DFT results

Compound	Space group	System	Functional	Remark	Result
Nb$_3$Si$_2$	P4/mbm	$\mathrm{Ir_{Nb}}$ (6-fold site), 16.7% Ir	r2SCAN meta-GGA	doubtful: the average over energy may be far from the value at the Fermi level itself, and can even change the other way	D(E) averaged from about 0.4 eV below to about 0.4 eV above E$_F$ 0.583 states/eV per atom
chalcopyrite AgGaTe$_2$	-	$\mathrm{Co_{Ga}}$, 1 in 8	AM05	doubtful: it includes the strain energy of another functional's geometry	energy of substitution 2.29 eV